1. gaseous IrOF3, name: trifluorooxoiridium: ωB97X-D3(BJ) maximum bond angle θ(F-Ir-O) 148 degrees
2. gaseous IrOF4, name: tetrafluorooxoiridium: ωB97X-D3(BJ) maximum bond angle θ(F-Ir-O) 115 degrees